DFT results

## TbPtAs (space group F-43m)
PBEsol+U+SOC results
DOS within ~0.2 eV of EF: 0.024 states/eV per atom
highest spin moment of any atom: 5.874 μB
largest orbital moment magnitude on any atom: 1.399 μB

## orthorhombic Mg2O3Pd (space group No. 71), +4.5% [100]/[010] shear strain
vdW-DF results
DOS within ~0.2 eV of EF: 0.691 states/eV per atom
strain energy Es: 5.404 meV/atom
σ_shear: 3.561 GPa

## orthorhombic Hg2STe3Zn2 (space group No. 47), lattice parameters set to Hg2Sn2STe3 values
LDA results
DOS within ~0.2 eV of EF: 0.418 states/eV per atom

## tetragonal CuLi8 (space group No. 139)
HSE06 results
DOS within ~0.2 eV of EF: 0.378 states/eV per atom

## monoclinic IrMoNi (space group No. 11), -0.5% biaxial strain parallel to (001)
LDA results
DOS within ~0.2 eV of EF: 0.754 states/eV per atom

## monoclinic LaSn2Zn (space group No. 11), lattice parameters set to LaZnGe2 values
PBEsol results
DOS within ~0.2 eV of EF: 0.405 states/eV per atom

## tetragonal Ga3Zr (space group No. 139)
r2SCAN results
DOS within ~0.2 eV of EF: 0.257 states/eV per atom
average electron speed at the Fermi level: 8.004 10⁵ m/s
shear modulus (VRH average): 82.37 GPa
polycrystalline Young's modulus (Hill): 197.7 GPa
elastic stiffness constant C11: 200.0 GPa
elastic stiffness constant C12: 94.37 GPa

## cubic BaCrO6SnSr (space group No. 216), +3% biaxial strain parallel to (001)
LAK results
DOS within ~0.2 eV of EF: 0.382 states/eV per atom
spin polarisation of the electronic states near the Fermi level: 99.99 %
highest spin moment of any atom: 2.181 μB

## rhombohedral Mg3Ni4V (space group No. 166), uniaxially strained by -2.4% along [11-20]
PBEsol results
DOS within ~0.2 eV of EF: 0.812 states/eV per atom
strain energy Es: 3.174 meV/atom
uniaxial stress (+ tensile, − compressive): -2.988 GPa

## Ti2MnIn (space group P4/mmm), at 4 GPa
MS2 results
DOS within ~0.2 eV of EF: 0.363 states/eV per atom
average electron speed at the Fermi level: 2.675 10⁵ m/s

## Mn7Ga (space group I4/mmm)
PBEsol results
DOS within ~0.2 eV of EF: 1.339 states/eV per atom
spin polarisation of the electronic states near the Fermi level: 35.29 %
shear modulus (VRH average): 83.68 GPa
polycrystalline Young's modulus (Hill): 224.8 GPa
elastic stiffness constant C11: 381.2 GPa
elastic stiffness constant C12: 137.4 GPa

## tetragonal Au6MgTa (space group No. 123)
PBEsol+SOC results
DOS within ~0.2 eV of EF: 0.632 states/eV per atom

## tetragonal Al2Mo3 (space group No. 127), pressure: 10 GPa
PBEsol results
DOS within ~0.2 eV of EF: 0.794 states/eV per atom

## hexagonal Cu4PdSr (space group No. 187), -0.75% biaxial strain parallel to (0001)
AM05 results
remark: doubtful: the k-mesh, or the interpolation on it, may be too coarse
DOS within ~0.2 eV of EF: 0.290 states/eV per atom

## tetragonal InSbSn (space group No. 107), lattice parameters set to InSnBi values
r2SCAN results
DOS within ~0.2 eV of EF: 0.552 states/eV per atom
elastic stiffness constant C11: -91.70 GPa
elastic stiffness constant C12: -24.45 GPa
elastic stiffness constant C13: -4.20 GPa
elastic stiffness constant C33: 5.09 GPa
elastic stiffness constant C44: 7.24 GPa

## tetragonal AlCu2Mo (space group No. 123)
r²SCAN+SOC results
DOS within ~0.2 eV of EF: 0.266 states/eV per atom

## trigonal LaP2Pt2Sr (space group No. 164), -2% biaxial strain parallel to (0001)
MS-PBEl results
DOS within ~0.2 eV of EF: 0.290 states/eV per atom
strain energy Es: 15.23 meV/atom
mean in-plane stress (negative in compression): -5.591 GPa

## tetragonal Al4Ni5W (space group No. 123), +1.5% biaxial strain parallel to (001)
r2SCAN results
DOS within ~0.2 eV of EF: 0.586 states/eV per atom
strain energy Es: 4.015 meV/atom
mean in-plane stress (negative in compression): 3.447 GPa

## Ta4Pt5Pd (space group P4/mmm)
r2SCAN results
DOS within ~0.2 eV of EF: 0.639 states/eV per atom

## monoclinic AsSnTe3 (space group No. 11)
HSE06 results
DOS within ~0.2 eV of EF: 0.354 states/eV per atom

## trigonal Pd3Pt2Si4 (space group No. 156), pressure: 2.5 GPa
HSE06 results
DOS within ~0.2 eV of EF: 0.276 states/eV per atom

## Nb2NiBi (space group P21/m)
r²SCAN+SOC results
DOS within ~0.2 eV of EF: 0.823 states/eV per atom

## orthorhombic Hf4Mn (space group No. 72), ε_biax = +1% in the (001) plane, all other strains zero
BEEF-vdW results
DOS within ~0.2 eV of EF: 1.149 states/eV per atom
spin polarisation of the electronic states near the Fermi level: -8.93 %
highest spin moment of any atom: 0.924 μB

## NbC (space group P-6m2), +1.6% uniaxial strain along [0001], other dimensions held
r2SCAN results
DOS within ~0.2 eV of EF: 0.808 states/eV per atom
average electron speed at the Fermi level: 3.677 10⁵ m/s
strain energy Es: 5.935 meV/atom
uniaxial stress (+ tensile, − compressive): 10.63 GPa

## orthorhombic Ag2PdSe (space group No. 63)
optPBE-vdW results
DOS within ~0.2 eV of EF: 0.140 states/eV per atom

## Eu2BiSb2 (space group Immm), +1% uniaxial strain along [010]
r2SCAN results
DOS within ~0.2 eV of EF: 1.392 states/eV per atom
spin polarisation of the electronic states near the Fermi level: 79.16 %
highest spin moment of any atom: 6.467 μB

## cubic Mg2OSc6 (space group No. 225), -2.4% biaxial strain parallel to (001)
LDA results
DOS within ~0.2 eV of EF: 1.188 states/eV per atom

## orthorhombic AgIrNiRh (space group No. 35)
r2SCAN results
DOS within ~0.2 eV of EF: 1.028 states/eV per atom
average electron speed at the Fermi level: 3.681 10⁵ m/s
spin polarisation of the electronic states near the Fermi level: -35.02 %
highest spin moment of any atom: 0.910 μB

## cubic CuPtScSn (space group No. 216), lattice parameters set to ScPtCuGa values
r2SCAN results
DOS within ~0.2 eV of EF: 0.286 states/eV per atom
average electron speed at the Fermi level: 5.237 10⁵ m/s

## rhombohedral Ge3Ta5Ti (space group No. 146)
LDA results
DOS within ~0.2 eV of EF: 0.474 states/eV per atom

## cubic CrIr3 (space group No. 221), uniaxially strained by +0.75% along [111]
r2SCAN results
DOS within ~0.2 eV of EF: 0.670 states/eV per atom
average electron speed at the Fermi level: 6.058 10⁵ m/s
spin polarisation of the electronic states near the Fermi level: 40.85 %
highest spin moment of any atom: 2.409 μB
strain energy Es: 1.509 meV/atom
uniaxial stress (+ tensile, − compressive): 4.597 GPa

## D022 VPt3 (space group I4/mmm), -2.4% biaxial strain in the (001) plane
PBEsol results
DOS within ~0.2 eV of EF: 0.867 states/eV per atom
average electron speed at the Fermi level: 3.461 10⁵ m/s
spin polarisation of the electronic states near the Fermi level: 21.70 %
highest spin moment of any atom: 0.542 μB
strain energy Es: 21.67 meV/atom
mean in-plane stress (negative in compression): -10.76 GPa
lab value: unstrained VPt3 (phase not stated): ordered moment = 1 μB (for V, 1.7 K, atomically ordered)